According to PBEsol, Ti2Mo2GeSi in P4mm has an E_form of -0.50 eV atom⁻¹.
According to SCAN+rVV10, titanium gallium tin nitride (Ti4GaSnN2) in P-6m2, #187 (remark: doubtful: it includes the strain energy of another functional's geometry) has an E_form of -1.31 eV atom⁻¹.
According to HSE06, barium silver sulfide (BaAg2S2) in I41/amd, #141 has an E_form of -1.05 eV atom⁻¹.
At the LDA level, ordered Ta1.5Nb0.5Au3 in Amm2, #38 (remark: doubtful: it includes the strain energy of another functional's geometry) shows an E_form of -0.08 eV atom⁻¹.